- cadmium thiogallate (CdGa$_{2}$S$_{4}$): r²SCAN average second-order on-site IFC of Cd atoms 95 N/m, average second-order on-site IFC of Ga atoms 185 N/m, average second-order on-site IFC of S atoms 148 N/m
- tetragonal LaCu$_{2}$O$_{4}$ (I4$_{1}$/a, no. 88): r²SCAN average second-order on-site IFC of La atoms 179 N/m, average second-order on-site IFC of Cu atoms 297 N/m, average second-order on-site IFC of O atoms 178 N/m
- rhombohedral SrMn(SO$_{4}$)$_{2}$ (R-3, no. 148): r²SCAN+U average second-order on-site IFC of Sr atoms 64 N/m, average second-order on-site IFC of Mn atoms 126 N/m, average second-order on-site IFC of S atoms 1246 N/m, average second-order on-site IFC of O atoms 360 N/m
- monoclinic GeSb$_{4}$S$_{7}$ (P2$_{1}$/m, no. 11): r²SCAN+rVV10 average second-order on-site IFC of Ge atoms 80 N/m, average second-order on-site IFC of Sb atoms 120 N/m, average second-order on-site IFC of S atoms 99 N/m
- monoclinic niobium tetrachloride (NbCl$_{4}$) (C2/m, no. 12): r²SCAN+rVV10 average second-order on-site IFC of Nb atoms 296 N/m, average second-order on-site IFC of Cl atoms 106 N/m
- orthorhombic Ag$_{2}$SnSiTe$_{4}$ (Fmm2, no. 42): r²SCAN+rVV10 average second-order on-site IFC of Ag atoms 44 N/m, average second-order on-site IFC of Sn atoms 65 N/m, average second-order on-site IFC of Si atoms 173 N/m, average second-order on-site IFC of Te atoms 103 N/m
- alpha-tantalum oxyphosphate: r²SCAN average second-order on-site IFC of Ta atoms 603 N/m, average second-order on-site IFC of P atoms 1006 N/m, average second-order on-site IFC of O atoms 355 N/m
- BaLaCuO4 (I4mm): r²SCAN average second-order on-site IFC of Ba atoms 139 N/m, average second-order on-site IFC of La atoms 164 N/m, average second-order on-site IFC of Cu atoms 269 N/m, average second-order on-site IFC of O atoms 121 N/m